First-principles data

Q: What does HSE06 on r²SCAN geometries give for an In atom (bonded to 5 O at 2.04 to 2.35 Å) in InGaZnO4 (amorphous, low density, 5.24 g/cm³) (defect-free, melt-quenched sample 7) (remark: such values missed their lab check, which had only other elements; a learned potential made the glass)?
A: The quadrupole coupling C_Q of ¹¹⁵In is 247 MHz.